First-principles data

DFT-LDA gives Cu2InGaW4O16 in C2, monoclinic (remark: doubtful: it includes the strain energy of another functional's geometry) an energy of mixing from CuInW2O8 and CuGaW2O8 in the C2/c structure of 8.496 meV/atom.